Computed values

According to r²SCAN+U, MnGeO4 [Pmn21] has a spin-spiral twist rate q of 155 ° per nm, a spin-spiral period length 2π/q of 23 angstrom and an angular deviation δθ from collinearity for the nearest twisted spin pair in the magnetic spiral of 45 °.